Simulation summary

compound	space group	system	method	volume occupied by a single inserted H atom [Å³]	change in total magnetic moment of the cell on adding one H atom [μ_B]
Ni₁₂La₁₈O₄₁	Cm, monoclinic	point defect Hᵢ	r2SCAN+U	7.4	0.05